formula; space group; case; method; remark; result
Sc3Ni3LiZn2Al3; Imm2; -; r2SCAN meta-GGA; -; "density 5.037 g/cm³; mean distance to the nearest neighbour 2.640 Å; lattice constant a 4.333 Å; lattice constant b 13.04 Å; lattice constant c 6.182 Å; mean distance from Zn to its 8 nearest neighbours 2.672 Å"
ordered In0.4Ga0.6As0.6Sb0.4; No. 8; neutral Ga-on-In antisite defect, 30 atoms per supercell; r2SCAN meta-GGA; -; "mean outward shift of the defect site's first shell of neighbours -0.135 Å; largest shift of a host atom 0.145 Å"
SmMnSi; P4/nmm; (100) surface, 3.9 Å film; MACE-MPA-0 (machine-learned potential); -; surface energy 1.35 J/m²
PtNiCu2Al6; No. 8; substitutional Ir impurity at the Pt site, sublattice concentration 1/4; DFT (PBEsol); -; density of states within about 0.4 eV of the Fermi level 0.223 states/eV per atom
chalcopyrite CuAlSe2; I-42d; Te substituting for Al, 25% Te; DFT (PBEsol); -; "lattice constant a 5.613 Å; lattice constant c 11.28 Å; mean distance from the doped site to its 4 nearest neighbours 2.730 Å; change in volume per atom 4.359 %"
(010)-oriented cation-ordered orthorhombic zinc titanium nitride surface; -; film thickness 6.5 Å; r2SCAN+rVV10; -; ionization energy 4.54 eV
Mg5IrPt4; No. 123; -; HSE06 hybrid DFT; doubtful; density of states within about 0.4 eV of the Fermi level 0.268 states/eV per atom
(110)-oriented Ag2CuAl surface; No. 99; film thickness 8.5 Å; vdW-DF3-opt2; doubtful; density of states within about 0.2 eV of the Fermi level 0.366 states/eV per atom